Computed values

formula; space group; case; theory; result; experiment
Mg6CdZnSe8; P4/mmm, no. 123; at the lattice parameters of Mg6CdZnS8; TASK; theoretical Eg (direct) 1.253 eV; -
KInCl3; R3, no. 146; +0.5% (0001) biaxial strain; PBEsol; theoretical Eg (direct) 2.269 eV; -
Al5PAsSb3; Imm2, no. 44; under 3 GPa; PBEsol; theoretical Eg (direct) 0.812 eV; -
rock-salt gallium(III) nitride; -; -; r²SCAN; theoretical Eg (direct) 3.378 eV; GaN (P63mc): band gap = 3.39 eV (300 K)
ZnGaAlSeS2Te; P1, no. 1; -; HISS; "theoretical Eg (direct) 2.944 eV; Voigt–Reuss–Hill shear modulus 28.44 GPa; VRH Young's modulus 71.14 GPa; Hill-averaged Poisson ratio 0.251; aggregate compressional wave velocity VP 4.477 km/s; S-wave velocity of the polycrystalline material 2.582 km/s"; -
BiSeO; I4/mmm, no. 139; -; optB88-vdW; theoretical Eg (direct) 0.533 eV; -
KVOBr3Cl; P1, no. 1; +0.75% (001) biaxial strain; DSH; theoretical Eg (direct) 3.615 eV; -
Ge3Si7; R3m; +1.5% biaxial strain in the (0001) plane; B3PW91; theoretical Eg (direct) 1.869 eV; -